{"compound": "CH3-functionalized a-SiO2 with 4.1 Si-CH3 sites per nm²", "system": "O atom (in C7H6O; bonded to C, and to Si of the surface) of reacted benzaldehyde (turned into C8H9O (with CH3 from the slab, on Si)), 0.69 nm⁻² coverage", "method": "r2SCAN+rVV10", "remark": "one small patch, and a learned potential made the glass; other products may be lower", "O–C bond length [Å]": 1.43, "bond length between adsorbate O and surface Si [Å]": 1.62, "height above the topmost non-hydrogen atom of the adsorbate-free surface [Å]": -0.8}